{"compound": "Pt3SSe5", "space_group": "P3m1", "system": "-1.5% [11-20] uniaxial strain", "method": "rev-vdW-DF2", "density of states within about 0.2 eV of the Fermi level [states/eV per atom]": 0.155, "energy relative to the unstrained cell [meV/atom]": 1.670, "uniaxial stress, positive in tension [GPa]": -1.786}
{"compound": "PbHgSeTe", "space_group": "R3m", "method": "r2SCAN", "remark": "doubtful: the average over energy may be far from the value at the Fermi level itself, and can even change the other way", "density of states within about 0.2 eV of the Fermi level [states/eV per atom]": 0.109}
{"compound": "α-MoB2", "method": "SCAN", "density of states within about 0.2 eV of the Fermi level [states/eV per atom]": 0.472, "mean Fermi velocity [10⁵ m/s]": 6.805}
{"compound": "LiTiO2", "space_group": "R-3m", "system": "in the unit cell of LiAlO2", "method": "WC", "density of states within about 0.2 eV of the Fermi level [states/eV per atom]": 0.339, "mean Fermi velocity [10⁵ m/s]": 4.442}
{"compound": "TaNbCN", "space_group": "P3m1", "system": "-3.6% biaxial strain in the (10-10) plane, other dimensions held", "method": "revPBE", "density of states within about 0.2 eV of the Fermi level [states/eV per atom]": 0.603, "mean Fermi velocity [10⁵ m/s]": 3.954, "energy relative to the unstrained cell [meV/atom]": 59.85, "mean in-plane stress, positive in tension [GPa]": -20.53}
{"compound": "PdNiGe2", "space_group": "P21/m", "system": "-1.5% uniaxial strain along [010]", "method": "PBE", "density of states within about 0.2 eV of the Fermi level [states/eV per atom]": 0.351}
{"compound": "Ge3C", "space_group": "P3m1", "method": "GFN1-xTB (tight binding)", "density of states within about 0.2 eV of the Fermi level [states/eV per atom]": 0.090}
{"compound": "NbPBr", "space_group": "P3m1", "method": "rev-vdW-DF2", "density of states within about 0.2 eV of the Fermi level [states/eV per atom]": 1.138, "mean Fermi velocity [10⁵ m/s]": 2.261}
{"compound": "Ni6GaSi2", "space_group": "P-62m", "method": "LDA", "density of states within about 0.2 eV of the Fermi level [states/eV per atom]": 0.558}
{"compound": "NbZrN2", "space_group": "P3m1", "system": "+1.5% shear strain between [0001] and [1-100]", "method": "PBE", "density of states within about 0.2 eV of the Fermi level [states/eV per atom]": 0.708, "mean Fermi velocity [10⁵ m/s]": 2.888}
{"compound": "Pb2CGe", "space_group": "R3m", "system": "in the unit cell of Sn2CGe", "method": "WC", "density of states within about 0.2 eV of the Fermi level [states/eV per atom]": 0.205, "mean Fermi velocity [10⁵ m/s]": 5.625}
{"compound": "MoCo2Al", "space_group": "Fm-3m", "method": "PBE", "density of states within about 0.2 eV of the Fermi level [states/eV per atom]": 0.852, "mean Fermi velocity [10⁵ m/s]": 2.495, "spin polarisation near the Fermi level [%]": 33.11, "largest spin moment on one atom [μB]": 1.128}